Crystal	Case	Functional	Remark	Reaction energy to the separated products [eV]	Energy of reaction to the adsorbed products (desorption not included) [eV]	Product desorption energy [eV]
otherwise clean Si0.25Ge0.75(001)-2×1 with its in-plane lattice constant fixed to that of Si (strain −3.0%)	reaction Cl* + H* → HCl(g) (recombinative desorption) at the two atoms of one dimer (Si-Cl and Si-H), 2.36 nm² supercell	HSE06-D3(BJ)//r2SCAN+rVV10	not checked against measurements; one random arrangement of the alloy	2.78	2.32	0.46